r2SCAN+rVV10 predicts that the band of the umbrella of CH3 bonded to O (mixed with the antisymmetric deformation of CH3 bonded to O; 8 modes per cell) on (101)-oriented alpha-cristobalite SiO2 with 4.9 surface OCH3 sites per nm² (lateral cell size 1.6 nm²) (remark: such values missed their lab check in r2SCAN+rVV10) has a harmonic wavenumber of the band's lowest mode of 1468 cm-1 and a harmonic wavenumber of the band's highest mode of 1475 cm-1. r2SCAN+rVV10//rev-vdW-DF2 gives Mo(111) slab with a NO adsorbate layer (simulation cell of 1.2 nm² in the surface plane) (remark: at best metastable in rev-vdW-DF2) a mean adsorption energy per adsorbate (negative if bound) (6.7 per nm²) of -3.60 eV. RPBE gives Au_n (n = 2) on O-precovered Ru(0001) (¼ ML O in hcp hollows, 2×2 periodicity) (most stable cluster geometry obtained, surface reaction not included) (remark: the same calculation in r2SCAN+rVV10 missed its lab check) a binding energy per atom against isolated adatoms (positive if bound) of -0.02 eV, an energy to detach one atom as an isolated adatom of -0.03 eV, an energy per atom relative to the bulk metal of 0.33 eV and a binding energy per atom against free atoms (positive if bound) of 2.12 eV. HSE06 on r2SCAN geometries gives an O atom (neighbours Ga at 1.81 Å (which has 4 O), Zn at 2.11 Å (4 O), In at 2.24 Å (4 O), In at 2.49 Å (5 O); 2.14 Å from the defect) at an O vacancy (charge +2; the missing O was bonded to 2 In and 1 Ga; nearest metals In at 2.2 Å, Ga at 2.3 Å, In at 2.4 Å, In at 3.3 Å and Ga at 3.6 Å) in amorphous InGaZnO4 of low density (5.53 g/cm³) (remark: such values missed their lab check; a learned potential made the glass) a quadrupole coupling C_Q of ¹⁷O of 3.73 MHz and a field-gradient asymmetry η of 0.51. ωB97M-V//r2SCAN+rVV10 predicts that the reaction N-H* + GeCl4 → N-GeCl3* + HCl on amorphous Si3N4 with 4.3 NH2 and 4.3 NH per nm² (1.16 nm² cell) (remark: r2SCAN+rVV10 missed its lab check on barriers; its edge-sharing tetrahedra may be unusually reactive; one patch of a glass that a learned potential made; the slab has a lower form) has a transition-state energy (relative to the separated reactants) of -0.28 eV. CCSD(T)//ωB97X-D3(BJ) gives ion-pair production in the gas phase (e + POBr → PO⁺ + Br⁻ + e) (remark: not checked against measurements) a thermochemical threshold energy at 0 K of 8.10 eV. PW6B95-D3(BJ)//ωB97X-D3(BJ) predicts that the gas-phase ligand exchange RhCl(PF3)2 + Zn(C2H5)2 → Rh(C2H5)(PF3)2 + Zn(C2H5)Cl (remark: not checked against measurements) has a reaction enthalpy at 298 K of -98.8 kJ/mol. r2SCAN predicts that the palladium-hydrogen pair (Pd_Si–H_i) in c-Si (charge 0, C1 symmetry, local vibrational mode: the 2nd highest of 2, mainly a stretch of Si-H) (remark: less sure, as it changed much in a smaller cell) has an isotope shift of the harmonic wavenumber (D in place of the defect's H) of -278.6 cm-1, a harmonic H/D wavenumber ratio (D in place of the defect's H) of 1.376 and an isotope shift of the harmonic wavenumber (³⁰Si in place of ²⁸Si at a Si 1.71 Å from the defect's H) of -1.5 cm-1. harmonic transition-state theory on RPBE//rev-vdW-DF2 predicts that the surface reaction CHNH2(ads) → CNH2(ads) + H(ads) on the Mo/N-terminated (001) plane of β-Mo2N has a log10 of the forward rate constant in s⁻¹ (200 °C) of 11.6, a log10 of the forward rate constant in s⁻¹ (300 °C) of 11.9, a log10 of the forward rate constant in s⁻¹ (400 °C) of 12.1 and a log10 of the backward rate constant in s⁻¹ (300 °C, per site at unit coverages) of 6.3. PBEsol predicts that C14 YOs2 (space group P63/mmc, hexagonal) (r²SCAN geometry) has a product ρλ of resistivity and mean free path (constant mean free path, along a) of 12.4 ×10⁻¹⁶ Ω m², a product ρλ of resistivity and mean free path (constant mean free path, along c) of 7.52 ×10⁻¹⁶ Ω m² and a product ρλ of resistivity and mean free path (constant mean free path, from the conductivity's mean over directions) of 10.2 ×10⁻¹⁶ Ω m². RPBE//r2SCAN+rVV10 predicts that the reaction SiH2Cl2(g) → SiHCl2* + H* (dissociative adsorption) at the two atoms of one dimer (bare Si and bare Si) on clean silicon (001) 2×1 surface with one gallium atom just beneath the site (2.36 nm² slab cell) (remark: not checked against measurements) has an adsorption energy before reaction (negative if bound) of 0.19 eV and a reaction energy (from the separated reactants to the product) of -1.57 eV. HSE06 gives a carbon dopant on an oxygen site (C_O) in monoclinic ZrO2 (charge -1, spin 1/2, on the O site with 4 Zr at a mean 2.21 Å, about C1 symmetry, nucleus: Zr with 6 O at 2.07 to 2.32 Å and 1 C at 2.19 Å, 2.19 Å from the atom with the most spin) (remark: this charge is never the stable one) a net f spin on the atom (in its PAW sphere) of 0.001 electrons. HSE06 gives anti-CdI2-type Ta2C (r²SCAN geometry) a ballistic conductance per area (across the (0001) plane) of 0.377 ×10¹⁵ S/m², a ballistic conductance per area (across the (10-10) plane) of 0.337 ×10¹⁵ S/m², a ballistic conductance per area (across the (11-20) plane) of 0.335 ×10¹⁵ S/m² and a ballistic conductance per area (across the (10-11) plane) of 0.353 ×10¹⁵ S/m². r2SCAN with half a core hole predicts that the O atom (of those within 4 Å) whose 1s level changes most at an O vacancy (charge 0) in amorphous In-Ga-Zn oxide (In:Ga:Zn = 1:3:2) (remark: such values missed their lab check; a learned potential made the glass) has a shift of the onset of the O K-edge absorption (relative to the same atom without the defect, highest of 16 sites) of 0.29 eV, a scatter (1σ) of the shift of the onset of the O K-edge absorption (over 16 sites) of 0.44 eV, a shift of the onset of the O K-edge absorption (relative to the same atom without the defect, mean over the 4 sites where it's bonded to 2 Ga and 1 Zn) of -0.11 eV, a shift of the onset of the O K-edge absorption (relative to the same atom without the defect, mean over the 3 sites where it's bonded to 1 Ga and 3 Zn) of -0.08 eV, a shift of the onset of the O K-edge absorption (relative to the same atom without the defect, mean over the 3 sites where it's bonded to 1 In and 2 Ga) of -0.58 eV and a shift of the onset of the O K-edge absorption (relative to the same atom without the defect, mean over the 3 sites where it's bonded to 1 In, 2 Ga and 1 Zn) of -0.72 eV. RPBE//rev-vdW-DF2 gives H transfer to the surface, SiH2OC(CH3)(CHC(CH3)(O))* → SiHOC(CH3)(CHC(CH3)(O))* + H*, on Co(0001) (remark: the barrier may be far too high, as the path may not begin at the reactant's lowest pose) an activation barrier from the adsorbed reactant of 0.21 eV. transition-state theory on rev-vdW-DF2//r2SCAN+rVV10 predicts that the reaction C3H7Cl2Si* + H2O → C3H8Cl2OSi + H* at a full inhibitor layer of trichloro(propyl)silane (bound by Si(nPr)Cl3 + H* → SiC3H7Cl2* + HCl; 2.5 per nm²) on amorphous HfO2 surface with an OH density of 6.7 nm⁻² (1.19 nm² supercell, gas pressure 10 Pa) (remark: r2SCAN+rVV10 missed its lab check on layers' densities and losses; a higher saddle may lie on the way; a lower path may exist; one patch of a glass that a learned potential made; other bonds change too; the loss may only thin the layer; with estimated vibrations) has a log10 of the net rate per site in s⁻¹, ignoring competing reactions (150 °C) of -10.3, a log10 of the net rate per site in s⁻¹, ignoring competing reactions (250 °C) of -8.3, a log10 of the net rate per site in s⁻¹, ignoring competing reactions (350 °C) of -6.9 and a log10 of the net rate per site in s⁻¹, ignoring competing reactions (450 °C) of -5.9. HSE06 on r2SCAN geometries gives a Zn atom (bonded to 4 O; 3.49 Å from the defect) at an O vacancy holding one H (charge -1; as H on metal; the missing O was bonded to 1 In and 3 Zn; nearest metals Zn at 1.5 Å, Zn at 2.0 Å, Zn at 2.1 Å, In at 2.1 Å and In at 3.5 Å) in amorphous In-Zn oxide (In:Zn = 1:3) (remark: such values missed their lab check; a learned potential made the glass; it may ionize in a larger cell; metals trap two of the electrons, and in HSE06 such forms are almost never as stable as charge +1) a quadrupole coupling C_Q of ⁶⁷Zn of 20.9 MHz. HSE06 predicts that a ruthenium dopant on an aluminum site (Ru_Al) in monoclinic GaAl7N8 (space group Cm, monoclinic) (ordered alloy, Wyckoff position 4b, coordinated by 4 N at an average distance of 1.89 Å) (remark: less sure for a partly filled d or f shell; the host's gap may be too narrow) has a transition level above valence band (+2/+1) of 0.78 eV, a transition level below conduction band (+2/+1) of 4.45 eV, a transition level above valence band (+1/0) of 2.72 eV, a transition level below conduction band (+1/0) of 2.51 eV, a transition level above valence band (0/-1) of 3.39 eV and a transition level below conduction band (0/-1) of 1.84 eV. LDA predicts that polar orthorhombic (Pca21) ZrO2 with Al on 3.12% of the cation sites, Gd on 3.12% of the cation sites and compensating vacancies on 1.56% of the O sites (stress-free, one quasi-random Zr30AlGdO63 cell, single domain, axis 1 the long one and 3 along the polarization as counted from fluorite) (remark: not checked against measurements) has a piezoelectric constant d33 of -3.7 pm/V, a piezoelectric constant d31 of -0.8 pm/V, a piezoelectric constant d32 of -2.8 pm/V, a piezoelectric constant d15 of -1.2 pm/V, a piezoelectric constant d24 of 11.8 pm/V and a piezoelectric constant d33,f of a clamped film (along c) of -4.97 pm/V. transition-state theory on HSE06-D3(BJ) on r2SCAN+rVV10 geometries predicts that one Xe atom on free-standing graphene with a ten-atom hole (two fused rings) whose 8 rim atoms each carry one H (remark: not checked against measurements; rough, by a factor of ten or more; no tunnelling) has a log10 of the rate of crossing the barrier through the sheet in s⁻¹ (per opening, from the gas at 1 bar, 25 °C) of -7.9 and a log10 of the rate of crossing the barrier through the sheet in s⁻¹ (per opening, from the gas at 1 bar, 400 °C) of -0.1. rev-vdW-DF2 gives single Cd atom on freestanding 1H-TaS2 monolayer with one S vacancy in the top S layer (transition state for permeation through the layer) a deformation energy of the sheet of 4.30 eV. ωB97X-D3(BJ) predicts that gaseous AuBr2⁻ (singlet, anion of: gold dibromide) has a Hirshfeld charge on the Au atom of -0.02 e and a Hirshfeld charge on each Br atom of -0.49 e. ωB97M-V//ωB97X-D3(BJ) gives the gas-phase dissociation Mg(OEt)⁺ → Mg⁺ + OEt (remark: not checked against measurements; a structure keeps a stray imaginary mode) a dissociation energy at 0 K of 2.71 eV. scalar-relativistic Hartree-Fock gives an isolated Ga⁰–W⁰ atom pair (energies in the center-of-mass system, classical scattering by the repulsive branch of the lowest state identified) (remark: not checked against measurements) a momentum-transfer cross section (at 100 eV) of 4.60 Å², a momentum-transfer cross section (at 300 eV) of 2.90 Å², a momentum-transfer cross section (at 1000 eV) of 1.64 Å² and a momentum-transfer cross section (at 3000 eV) of 0.924 Å².